Cu3La3Pd [Imm2] by GGA-PBEsol -> electronic DOS in a window of about ±0.4 eV centered on the Fermi energy 0.848 states/eV per atom
WC-type HfS, substitutional Cl on the S site (Cl(S)), 1 of 18 replaced by AM05 -> electronic DOS in a window of about ±0.4 eV centered on the Fermi energy 0.259 states/eV per atom
SrAgIn [P31m], Pd substituting for Ag (next to 3 In and 6 Sr), 1 in 9 by HSE -> electronic DOS in a window of about ±0.4 eV centered on the Fermi energy 0.487 states/eV per atom
ordered Sn0.5Ge0.25Si0.25 [Cm], neutral interstitial O (O(i)), 24 atoms per supercell by GGA-PBEsol (remark: doubtful: the average over energy may be far from the value at the Fermi level itself, and can even change the other way) -> electronic DOS in a window of about ±0.4 eV centered on the Fermi energy 0.067 states/eV per atom